Calculated properties

- aluminum nitride (11-20) (P6<sub>3</sub>mc)/SrMg<sub>2</sub>N<sub>2</sub>(10-11) (P-3m1), coincidence cell 3: r2SCAN+rVV10 work of separation (WoS) 1.67 J m⁻², shortest interfacial contact distance 1.84 Å, interfacial dipole energy 1.93 eV
- Nb<sub>6</sub>C<sub>5</sub>(021) (C2/m)/lithium fluoride (100) (Fm-3m): r2SCAN+rVV10 (remark: this method failed a lab check: work of separation) work of separation (WoS) 0.608 J m⁻²
- tungsten disilicide/silicon(110) contact: r2SCAN with HSE06 band edges n-type Schottky barrier 0.573 eV, p-type Schottky barrier 0.546 eV [measured: WSi2 on Si: Schottky barrier for electrons 0.65 eV (single crystal, n-type, 4e15 cm-3 P; hexagonal WSi2 formed at 450 C, I-V), Schottky barrier for holes 0.43 eV (p-type Si)]
- PaNi<sub>2</sub>OsBe<sub>2</sub> (Cmmm, no. 65): r2SCAN meta-GGA net spin moment 0.0 μB per atom
- PtIn<sub>2</sub>(111) (Fm-3m)/silicon nitride (10-10) (P6<sub>3</sub>/m), coincidence cell 2: r2SCAN+rVV10 (remark: this method failed a lab check: work of separation) work of separation (WoS) 1.87 J m⁻²
- NdZn(110) (Pm-3m)/hafnium oxide (011) (Pbca): r2SCAN+rVV10 (remark: this method failed a lab check: work of separation) work of separation (WoS) 1.77 J m⁻²
- InTe (Fm-3m), (210) surface: r2SCAN+rVV10 WF 4.4 eV
- vertical MoTeS/molybdenum diselenide heterostructure of monolayers: r2SCAN+rVV10 E<sub>bind</sub> 17.6 meV/Å², interlayer separation 3.42 Å, interface dipole potential step 0.0907 eV
- bismuth(01-12) (R-3m)/barium stannate (100) (Pm-3m): r2SCAN+rVV10 shortest interfacial contact distance 2.43 Å, interfacial dipole energy -0.376 eV
- Hf<sub>3</sub>P (Cmcm, no. 63), partner: sapphire(0001): r2SCAN+rVV10 W<sub>ad</sub> on sapphire(0001) (r²SCAN+rVV10) 1.97 J m⁻², wetting ratio W<sub>a</sub>/W<sub>c</sub> on α-Al₂O₃(0001) from r2SCAN with rVV10 dispersion 0.44, interfacial energy with sapphire(0001) (r2SCAN+rVV10) 2.42 J m⁻²
- R-3m Ba3P2O8(0001) on P-4m2 AlInP2(100) [zincblende (110)]: r2SCAN+rVV10 work of separation (WoS) 0.243 J m⁻², shortest interfacial contact distance 3.38 Å, interfacial dipole energy -0.720 eV
- germanium/aluminum arsenide heterojunction, coherently strained to (110)-oriented GaAs: HSE06 + spin-orbit coupling (remark: this method failed a lab check: barrier for electrons) conduction band offset of AlAs with respect to Ge -0.000706 eV [measured: the interface of Ge with AlAs: conduction band offset 0.67 eV (AlAs's edge is the higher, average over several interfaces, amorphous or crystalline Ge, photoemission)]
- cobalt disilicide (110) (Fm-3m)/zirconia(100) (P4<sub>2</sub>/nmc), coincidence cell 2: r2SCAN+rVV10 (remark: this method failed a lab check: work of separation) work of separation (WoS) 1.55 J m⁻²
- sodium chloride (110) (Fm-3m)/copper indium sulfide (110) (I-42d): r2SCAN+rVV10 work of separation (WoS) 0.692 J m⁻², shortest interfacial contact distance 2.57 Å, interfacial dipole energy -1.18 eV
- yttrium/indium arsenide (110) contact: r2SCAN with HSE06 band edges (remark: this method failed a lab check: a barrier's change between two contacts on one III–V crystal; this method failed a lab check: a barrier's change between two nitrides or other such compounds on Si or Ge) n-type Schottky barrier -0.533 eV, p-type Schottky barrier 0.782 eV
- lithium fluoride (100) (Fm-3m)/zinc telluride (110) (F-43m), coincidence cell 2: r2SCAN+rVV10 work of separation (WoS) 0.160 J m⁻², shortest interfacial contact distance 3.22 Å, interfacial dipole energy -0.219 eV
- C<sub>49</sub>-TiSi<sub>2</sub>/zinc telluride (110) contact: r2SCAN with HSE06 band edges (remark: this method failed a lab check: a barrier's change between two contacts on one III–V crystal; this method failed a lab check: a barrier's change between two nitrides or other such compounds on Si or Ge) n-type Schottky barrier 1.17 eV, p-type Schottky barrier 0.789 eV
- TaN on CdSe(0001): r2SCAN with HSE06 band edges (remark: this method failed a lab check: a barrier's change between two contacts on one III–V crystal; this method failed a lab check: a barrier's change between two nitrides or other such compounds on Si or Ge) n-type Schottky barrier 0.136 eV, p-type Schottky barrier 1.28 eV
- potassium chloride (100) (Fm-3m)/SrMg<sub>2</sub>As<sub>2</sub>(10-11) (P-3m1) interface: r2SCAN+rVV10 with HSE06 band edges valence band offset of KCl with respect to SrMg<sub>2</sub>As<sub>2</sub> -4.14 eV, conduction band offset of KCl with respect to SrMg<sub>2</sub>As<sub>2</sub> 0.593 eV
- copper scandium oxide (10-10) (P6<sub>3</sub>/mmc)/PbTi<sub>3</sub>O<sub>7</sub>(001) (P2<sub>1</sub>/m): r2SCAN+rVV10 work of separation (WoS) 1.04 J m⁻², shortest interfacial contact distance 1.95 Å, interfacial dipole energy -0.665 eV
- Fm-3m KF(100) on Pm-3m SrMnO3(100): r2SCAN+rVV10 work of separation (WoS) 1.98 J m⁻², shortest interfacial contact distance 1.98 Å, interfacial dipole energy -3.10 eV
- Hg7CdInGa15O32 (R3m): derived from HSE06 and from an estimate of the branch point (r2SCAN+rVV10) shifted BPE referenced to the bottom of the conduction band 0.82 eV
- bismuth telluride monolayer on a titanium disulfide electrode: r2SCAN+rVV10 work per unit area to rigidly separate the interface 0.264 J m⁻², interface distance d 3.32 Å, WF of the contact 5.93 eV, sheet-induced vacuum level shift -0.482 eV
- KBeAs (P6<sub>3</sub>/mmc, no. 194): DD-RSH-CAM with spin-orbit coupling calculated DD-RSH-CAM minimum direct gap minus fundamental gap 0.03 eV